We ran PBEsol on TiRu2IrO8 (space group P2/m) (remark: doubtful: it includes the strain energy of another functional's geometry) and found that its E_f is -1.50 eV per atom.

When C15 HfCo2 (space group Fd-3m) (spins ferromagnetic) is calculated with r2SCAN, the density of states N(E) averaged over approximately E_F ± 0.2 eV is 0.475 states/eV per atom, the spin polarization ratio near the Fermi energy is 0.62 % and the maximum local spin moment is 1.278 μ_B.

When GeSc2SeTe3 (space group Imm2, no. 44) (ε = +3% along [010], all other strain components zero) is calculated with LDA (remark: doubtful: the gap is so narrow that the bands may be crossed or inverted), the computed smallest valence-to-conduction band gap at the same k-point is 0.200 eV.

When Ta4WN5 (space group P-6m2, no. 187) is calculated with WC (remark: doubtful: it includes the strain energy of another functional's geometry), the E_f is -1.13 eV per atom.